FeSi-type OsSi (space group P213), (110) surface by DFT-r2SCAN → workfunction 5.35 eV
delta′-Al3Li, (111)-oriented surface by DFT-r2SCAN → workfunction 3.99 eV
Ti2Sc3Ge3 (space group P63/mcm), (0001)-oriented surface by DFT-PBEsol → workfunction 3.31 eV
Al2CoSr (space group Cmcm), (010)-oriented surface by DFT-r2SCAN → workfunction 2.22 eV
ZrLu2N2 (space group P-3m1), (10-13)-oriented surface by r²SCAN+rVV10 → workfunction 2.91 eV
CuPd2B (space group Cmcm), (021)-oriented surface by DFT-r2SCAN → workfunction 4.58 eV
Mo2Ta2Mg3Si2N10 (space group P-3m1), (0001)-oriented surface by DFT-r2SCAN → workfunction 5.56 eV
C54 TiSi2 (space group Fddd), (111)-oriented surface by DFT-r2SCAN → workfunction 4.52 eV; vs lab value: TiSi2 (Fddd): work function = 3.95 eV
Al3Na (space group P63/mmc), (0001)-oriented surface by DFT-r2SCAN → workfunction 3.25 eV
Ir2YbGe2 (space group P4/nmm), (103)-oriented surface by DFT-r2SCAN → workfunction 4.32 eV
Ru3GeSi2 (space group Pmma), (001)-oriented surface by DFT-r2SCAN → workfunction 4.78 eV
Zn3Ni2La (space group Pnma), (201)-oriented surface, spin polarization neglected by DFT-r2SCAN → workfunction 3.92 eV